Simulation summary

r2SCAN run on Pt2VGa (P4/mmm) finished: mean net atomic charge of Pt from Bader analysis = -0.96 e, mean net atomic charge of V from Bader analysis = 1.14 e, mean net atomic charge of Ga from Bader analysis = 0.78 e